DFT results

When substitutional tin on the indium site in InGa5BAs7 (R3m, No. 160) (1-in-4 replacement) is calculated with PET-OMat-S (machine-learned potential), the energy of substitution is 0.20 eV.
We ran N12 on substitutional cobalt on the iridium site in Hf2MnIr (P4/mmm, No. 123) (1-in-8 replacement) (remark: doubtful: it includes the strain energy of another functional's geometry) and found that its energy of substitution is 1.06 eV.
We ran MACE-MPA-0 (machine-learned potential) on substitutional indium on the zinc site in FeIr2Zn (P4/mmm, No. 123) (1-in-8 replacement) and found that its energy of substitution is 0.34 eV.
We ran HSE06 hybrid DFT on substitutional lutetium on the titanium site (3-fold site) in TiO (P-62m, No. 189) (1-in-18 replacement) and found that its energy of substitution is 0.60 eV.
When substitutional hydrogen on the oxygen site (4-fold site) in perovskite YVO3 (Pnma, No. 62) (1-in-24 replacement) is calculated with r2SCAN meta-GGA, the energy of substitution is 4.78 eV.
When substitutional phosphorus on the bismuth site in Na2Li2CaBi2 (R-3m, No. 166) (1-in-8 replacement) is calculated with GGA-PBEsol, the energy of substitution is 0.00 eV.
We ran GGA-PBEsol on Al substituting for Ga (site 5 of 6) in InGa6P2As5 (Imm2) (1 in 12) and found that its energy of substitution is -0.28 eV.
When substitutional cobalt on the silicon site (6-fold site) in benitoite-type BaSi4O9 (1-in-8 replacement) is calculated with GGA-PBEsol (remark: doubtful), the energy of substitution is 6.69 eV.
When substitutional phosphorus on the oxygen site (next to 1 Cu and 2 W) in CuGaW2O8 (C2/c, No. 15) (1-in-32 replacement) is calculated with HSE06 hybrid DFT (remark: doubtful: it includes the strain energy of another functional's geometry), the energy of substitution is 5.19 eV.
When substitutional carbon on the selenium site in chalcopyrite AgAlSe2 (I-42d, No. 122) (1-in-16 replacement) is calculated with HSE06 hybrid DFT, the energy of substitution is 5.26 eV.
When Mo substituting for Cu in chalcopyrite CuAlS2 (I-42d) (1 in 8) is calculated with DFT-LDA (remark: doubtful: it includes the strain energy of another functional's geometry), the energy of substitution is 4.14 eV.
We ran HSE06 hybrid DFT on substitutional oxygen on the carbon site (site 1 of 6) in TiHf4NbC6 (P3m1, No. 156) (1-in-24 replacement) (remark: doubtful: it includes the strain energy of another functional's geometry) and found that its energy of substitution is -4.17 eV.
We ran HSE06 hybrid DFT on substitutional gallium on the zinc site in AuCu2Zn (Pmm2, No. 25) (1-in-8 replacement) and found that its energy of substitution is 0.05 eV.
We ran GGA-PBEsol on substitutional iron on the iridium site in Mo2Ir3Rh3 (P-6m2, No. 187) (1-in-9 replacement) and found that its energy of substitution is 0.42 eV.
We ran GGA-PBEsol on substitutional oxygen on the nitrogen site (site 3 of 3) in Hf5NbN6 (P-6m2, No. 187) (1-in-24 replacement) and found that its energy of substitution is -0.94 eV.
When substitutional zinc on the silver site in AgNi2AsO6 (R3, No. 146) (1-in-4 replacement) is calculated with r2SCAN+rVV10, the energy of substitution is -3.31 eV.
When substitutional indium on the zirconium site in Zr4Co7Ge6 (Im-3m, No. 229) (1-in-8 replacement) is calculated with PET-OMat-S (machine-learned potential), the energy of substitution is 2.65 eV.
We ran PET-MAD-S 1.6 (machine-learned potential) on W substituting for V in VIr3 (Pm-3m) (1 in 8) and found that its energy of substitution is 0.69 eV.
When substitutional gallium on the aluminum site (site 2 of 2) in Al2B3As3Sb2 (C2, No. 5) (1-in-10 replacement) is calculated with DFT-LDA (remark: doubtful: it includes the strain energy of another functional's geometry), the energy of substitution is 0.08 eV.
We ran r2SCAN+SOC on substitutional hafnium on the lanthanum site in SrLaRu2Ge2 (P4mm, No. 99) (1-in-4 replacement) (remark: doubtful: it includes the strain energy of another functional's geometry) and found that its energy of substitution is 0.98 eV.
When substitutional chlorine on the sulfur site (site 1 of 2) in Pb7S3Se4 (C2/m, No. 12) (1-in-9 replacement) is calculated with GGA-PBEsol, the energy of substitution is -0.25 eV.
We ran PET-MAD-S 1.6 (machine-learned potential) on substitutional silicon on the tin site in A15 Ta3Sn (1-in-8 replacement) and found that its energy of substitution is -1.06 eV.
We ran GGA-PBEsol on Sc substituting for Hf in Hf2Ti2Al3 (Cmmm) (1 in 8) and found that its energy of substitution is 0.25 eV.
We ran GGA-PBEsol on substitutional mercury on the cadmium site (site 1 of 2) in ordered Cd0.5Zn0.5S (Cm, No. 8) (1-in-8 replacement) and found that its energy of substitution is 0.90 eV.